Simulation summary

4H-SiC (space group P63mc), Au on Si's site, 4H polytype, charge +1, spin 1, on the hexagonal site of Si, about Cs symmetry, nucleus: C with 3 Si at 1.86 Å and 1 Au at 2.12 Å, 3.47 Å from the atom with the most spin by HSE06 (remark: the ground state is unsure) → principal ¹³C hyperfine coupling constant of smallest magnitude -1.20 MHz, principal ¹³C hyperfine coupling constant of intermediate magnitude 2.76 MHz, A(¹³C) principal value (largest in magnitude) 53.1 MHz, core-polarization contribution to the ¹³C isotropic hyperfine coupling constant -21.9 MHz